First-principles data

We ran r2SCAN on hexagonal C$_{5}$HfMo$_{4}$ (P6$_{3}$/mmc, #194) and found that its shear modulus G is 230 GPa and its E-modulus is 562 GPa.
When pyrite-type P$_{2}$Pt (Pa$\bar{3}$, #205) is calculated with r²SCAN+rVV10, the shear modulus G is 135 GPa and the E-modulus is 329 GPa.